Crystal, System, Theory, Remark, "E_th (thermochemical, 0 K) [eV]"
the gas-phase dissociative ionization e⁻ + AlHPh → AlH + Ph⁺ + 2 e⁻, -, r2SCAN-D4//ωB97X-D3(BJ), not checked against measurements, 10.75
the gas-phase ion-pair formation e⁻ + SiH(NiPr2) → Si(NiPr2)⁺ + H⁻ + e⁻, -, B2GP-PLYP-D3(BJ)//ωB97X-D3(BJ), not checked against measurements, 8.44
gas-phase dissociative electron attachment e⁻ + ZnEt(iBu) → ZnEt + iBu⁻, -, B2GP-PLYP-D3(BJ)//ωB97X-D3(BJ), not checked against measurements, 2.89
gas-phase electron-impact dissociative ionization e + BiF4 → BiF3⁺ + F + 2e, -, r2SCAN-D4//ωB97X-D3(BJ), not checked against measurements, 13.43
gas-phase dissociative ionization e⁻ + ScH(vinyl)2 → ScH(vinyl) + C2H3⁺ + 2 e⁻, -, ωB97M-V//ωB97X-D3(BJ), not checked against measurements, 12.02
gas-phase dissociative electron attachment e⁻ + SnH2Me2 → SnHMe2 + H⁻, -, ωB97M-V//ωB97X-D3(BJ), not checked against measurements, 2.48
gas-phase ion-pair formation e⁻ + GaMe2I → GaMe2⁺ + I⁻ + e⁻, -, PBE0-D3(BJ)//ωB97X-D3(BJ), not checked against measurements, 6.38
gas-phase ion-pair formation e⁻ + MoCp2(NH2)2 → MoCp(NH2)2⁺ + Cp⁻ + e⁻, -, ωB97M-V//ωB97X-D3(BJ), not checked against measurements; a ground state's spin is unsure, 6.53
gas-phase dipolar dissociation e⁻ + Si2F6 → SiF3⁺ + SiF3⁻ + e⁻, parent molecule: hexafluorodisilane, r2SCAN-D4//ωB97X-D3(BJ), not checked against measurements, 10.48
electron-attachment-induced C6H6 loss from gas-phase Mo(C6H6)2 giving Mo(C6H6)⁻, -, PBE0-D3(BJ)//ωB97X-D3(BJ), not checked against measurements, 2.96
the gas-phase dissociative ionization e⁻ + MoO(Me-amd) → MoO⁺ + Me-amd + 2 e⁻, "Me-amd: N,N'-dimethylacetamidinato", B2GP-PLYP-D3(BJ)//ωB97X-D3(BJ), not checked against measurements; a ground state's spin is unsure, 12.22
electron-induced loss of a singly charged fluorine cation from gas-phase RhF(OH) leaving neutral Rh(OH) and 2 free electrons, -, ωB97M-V//ωB97X-D3(BJ), not checked against measurements, 21.74
gas-phase dissociative electron attachment e⁻ + Al(NMe2) → Al⁻ + NMe2, -, ωB97M-V//ωB97X-D3(BJ), not checked against measurements, 3.48
dissociative attachment process e + CaI2 → I⁻ + CaI in the gas phase, -, ωB97M-V//ωB97X-D3(BJ), not checked against measurements, 0.76
the gas-phase dissociative electron attachment e⁻ + PCl2(NHtBu) → PCl(NHtBu) + Cl⁻, -, PBE0-D3(BJ)//ωB97X-D3(BJ), not checked against measurements, -0.08
gas-phase electron-impact dissociative ionization e + GeCl3(NC4H8) → GeCl2(NC4H8)⁺ + Cl + 2e, ligand: pyrrolidino, B2GP-PLYP-D3(BJ)//ωB97X-D3(BJ), not checked against measurements, 10.90
the gas-phase dissociative electron attachment e⁻ + MgH(vinyl) → MgH⁻ + C2H3, -, ωB97M-V//ωB97X-D3(BJ), not checked against measurements, 2.30
the gas-phase dissociative electron attachment e⁻ + GeF3Br → GeF2Br⁻ + F, -, ωB97M-V//ωB97X-D3(BJ), not checked against measurements, 1.26
gas-phase dissociative ionization e⁻ + SbH2Ph → SbH2 + Ph⁺ + 2 e⁻, -, r2SCAN-D4//ωB97X-D3(BJ), not checked against measurements, 10.80
gas-phase ion-pair formation e⁻ + BH(NHMe)2 → BH(NHMe)⁻ + NHMe⁺ (rearranged) + e⁻, -, PBE0-D3(BJ)//ωB97X-D3(BJ), not checked against measurements, 11.34
gas-phase electron-impact dissociative ionization e + SiOCl2 → SiCl2⁺ + O + 2e, -, PBE0-D3(BJ)//ωB97X-D3(BJ), not checked against measurements, 14.79
"ionizing electron–Ir(C2H4)(CO) collision in the gas phase that yields the Ir(C2H4) cation, a neutral CO fragment and 2 free electrons", -, B2GP-PLYP-D3(BJ)//ωB97X-D3(BJ), not checked against measurements, 10.12
reaction Ni(NH2)(g) + e⁻ → Ni⁺(g) + NH2⁻(g) + e⁻, -, CCSD(T)//ωB97X-D3(BJ), not checked against measurements; spin-contaminated, 9.75
gas-phase dissociative electron attachment e⁻ + PdCp → Pd⁻ + Cp, -, B2GP-PLYP-D3(BJ)//ωB97X-D3(BJ), not checked against measurements; a structure keeps a stray imaginary mode, 1.44
gas-phase dissociative ionization e⁻ + SeCl(NEtMe) → Se(NEtMe) + Cl⁺ + 2 e⁻, -, CCSD(T)//ωB97X-D3(BJ), not checked against measurements, 15.45
the gas-phase dissociative electron attachment e⁻ + Si(OMe)3(OAc) → Si(OMe)3 + OAc⁻, -, ωB97M-V//ωB97X-D3(BJ), not checked against measurements, 2.32
gas-phase ion-pair formation e⁻ + TeCl(NEtMe) → Te(NEtMe)⁺ + Cl⁻ + e⁻, -, ωB97M-V//ωB97X-D3(BJ), not checked against measurements; a ground state's spin is unsure; spin-contaminated, 6.56
gas-phase ion-pair dissociation e⁻ + SnOBr → SnO⁺ + Br⁻ + e⁻, -, B2GP-PLYP-D3(BJ)//ωB97X-D3(BJ), not checked against measurements, 7.68
gas-phase ion-pair formation e⁻ + PH2Et → PHEt⁺ (rearranged) + H⁻ + e⁻, -, PBE0-D3(BJ)//ωB97X-D3(BJ), not checked against measurements, 10.65
gas-phase dissociative ionization e⁻ + TaEtCl4 → TaEtCl3 + Cl⁺ + 2 e⁻, -, r2SCAN-D4//ωB97X-D3(BJ), not checked against measurements, 17.01
gas-phase ion-pair dissociation e⁻ + POBr → PO⁺ + Br⁻ + e⁻, -, B2GP-PLYP-D3(BJ)//ωB97X-D3(BJ), not checked against measurements, 8.16
dissociative attachment of a free electron to an isolated IrCl molecule to form Ir⁻ and Cl, -, ωB97M-V//ωB97X-D3(BJ), "not checked against measurements; unsure, as CCSD(T) disagrees; includes a large, rough spin-orbit shift", 2.21